Simulation summary

crystal, space group, case, method, result, expt.
h-boron nitride, -, uniaxial strain ∥ [1-100]: +1.5%, PBE0@PBE, calculated band-gap energy 5.50 eV, "unstrained BN (h-BN, P63/mmc): band gap 5.97 eV (approximate)"
Ga3PAsSb, P3m1, -, PET-OMat-S (machine-learned potential), modulus of rigidity (Hill average) 35.66 GPa; E_Hill 88.48 GPa; elastic stiffness coefficient c11 108.1 GPa; elastic stiffness coefficient c12 33.26 GPa; elastic stiffness coefficient c13 26.88 GPa; elastic stiffness coefficient c33 121.7 GPa, -